Calculated properties

Calculations on Zn vacancy in ZnTiF6 in R-3 with r²SCAN with HSE06 band edges yield a transition level above valence band (-1/-2) of 2.28 eV and a transition level below conduction band (-1/-2) of 4.26 eV.
Calculations on the silicon–vacancy pair moving on the hafnium sublattice in monoclinic hafnium(IV) oxide (4- charge state) with hybrid DFT (HSE06) (remark: this method missed its lab check) yield a migration barrier (along [1 -1 -1]) of 5.02 eV.
Calculations on substitutional aluminum next to a cobalt interstitial in c-elemental silicon with hybrid DFT (HSE06) (remark: shallow levels aren't counted) yield an only stable charge of 0 e.
With DFT (r2SCAN), we obtain for a (1 1 0) slab of pyrochlore scandium pyrosilicate in Fd-3m (outermost layer half a layer of ScSi, subsurface 2 O) a surface energy of 1.41 J/m2.